DFT results

[PBEsol ΔSCF on r²SCAN+rVV10 geometries] (0001) surface of β-Si3N4 with NH2 and NH coverages of 6.0 and 6.0 nm⁻², I atom (bonded to Si) of intact adsorbed SiH2I2, adsorbed at an areal density of 0.67/nm² (remark: its lab check passed, but had no case like this): I 3d5/2 core-electron binding energy (CEBE) from the adsorbate-free substrate's vacuum level on a scale anchored to one measured line = 623.90 eV
[B2GP-PLYP-D3(BJ)//ωB97X-D3(BJ)] the gas-phase ion-pair formation e⁻ + Si(CF3)3 → Si(CF3)2⁺ (rearranged) + CF3⁻ + e⁻ (remark: not checked against measurements): reaction threshold energy from thermochemistry at 0 K = 8.37 eV
[ωB97M-V//PBE0-D3(BJ)] gas-phase reaction Zn(C2H5)(dmap) → ZnH(C2H5) + CH3N(CH3)CH2C(CH3)O, dmap: 1-dimethylamino-2-propoxide (remark: not checked against measurements): 298 K enthalpy of reaction = 145.1 kJ mol⁻¹
[HSE06 ΔSCF on r²SCAN+rVV10 geometries] InGaZnO4 (amorphous, bare surface), In atom (in C6H15InN; bonded to 2 C and N, and to O of the surface) of reacted (3-dimethylaminopropyl)dimethylindium (split into C6H15InN (on O) and CH3 (on In)), adsorbed at an areal density of 0.86/nm² (remark: its lab check passed, but had no case like this; one small patch, and a learned potential made the glass; other products may be lower): In 3d5/2 relative binding energy (substrate line set to zero) = -0.06 eV
[r²SCAN-D4//ωB97X-D3(BJ)] splitting of a free B(CF3)Cl2 molecule into neutral B(CF3)Cl and Cl fragments (remark: not checked against measurements): energy required to break the bond at T = 0 K = 5.12 eV
[rev-vdW-DF2 on r²SCAN+rVV10 geometries] densified non-crystalline SiO2, one NH3 molecule, lowest-energy site in one cell, centered 1.84 Å from the nearest atom of the pristine glass, shortest contact H–O 1.84 Å (remark: not checked against measurements; the glass is a bond-switching model): E_sol (vs. free gas, < 0 if bound) = -0.44 eV
[binary-encounter-Bethe (BEB) theory on Hartree-Fock orbitals with an ωB97M-V threshold] gaseous In(SiCl3)Cl2, name: dichloro(trichlorosilyl)indium (remark: not checked against measurements): k_ion (Maxwellian electrons, kBT = 2 eV) = 2.9e-16 m³/s, k_ion (Maxwellian electrons, kBT = 3 eV) = 3e-15 m³/s, k_ion (Maxwellian electrons, kBT = 5 eV) = 2.3e-14 m³/s, k_ion (Maxwellian electrons, kBT = 10 eV) = 1.3e-13 m³/s
[HISS] O vacancy near the amorphous Al2O3/amorphous InGaZnO4 interface, 0.2 Å from interface 1 on the amorphous InGaZnO4 side (remark: one site in one model; one charge is only metastable; the glass itself may hold the carrier; a lower structure may be missing; the same calculation in HSE06 missed its lab check): thermodynamic transition level ε(+2/+1) relative to the valence band maximum of amorphous InGaZnO4 = 3.95 eV
[harmonic transition-state theory on optB88-vdW//rev-vdW-DF2] dissociation of adsorbed Ir(CH2CCH2) into Ir* and CH2CCH2* on Ir(111) (remark: the same calculation in rev-vdW-DF2 missed its lab check on barriers): log10 k_fwd (s⁻¹) at 200 °C = 6.7, log10 k_fwd (s⁻¹) at 300 °C = 7.8, log10 k_fwd (s⁻¹) at 400 °C = 8.5, log10 kb (s⁻¹ per site, unit coverages) at 300 °C = 9.3
[HSE06 on r²SCAN+rVV10 geometries] monoclinic (P21/c) ZrO2 with Co on 9.38% of the cation sites and compensating vacancies on 4.69% of the O sites, stress-free, one quasi-random Zr29Co3O61 cell (remark: not checked against measurements): calculated energy band gap (counting any defect levels) = 4.12 eV
[ωB97M-V/SMD//B3LYP-D4] the aqueous reaction CH3C(O)OOH + SiHF2(GeH3) → CH3COOH + SiF2(OH)(GeH3), undissociated molecules at 1 mol/L in pure water, no explicit solvent (remark: checked against only a few measurements): change in Gibbs energy on reaction at 25 °C = -455.9 kJ mol⁻¹, electronic energy of reaction = -464.6 kJ mol⁻¹
[HSE06] an O vacancy near the interface of orthorhombic Hf0.5Zr0.5O2(100) on amorphous SiO2, 0.7 Å into the amorphous SiO2 from interface 2, at a site bonded to 1 Hf + 1 Si, Fermi level at the VBM of orthorhombic Hf0.5Zr0.5O2, against O2 molecules (remark: one site in one model; probably a metastable form; not checked against measurements): formation energy (q = +1) = 1.31 eV